## clean Ir(111) surface, surface Ir atom (bonded to 9 Ir, and to S of the adsorbate; 0.2 Å above the adsorbate-free surface's top heavy atom) beside intact adsorbed SF4, coverage 0.98 per nm²
r²SCAN on r²SCAN+rVV10 geometries results
remark: at best metastable, as a reacted form is lower
Q_Bader of Ir (ground state): -0.01 e
Q_Bader of Ir (final state, incl. core-hole charge): -0.16 e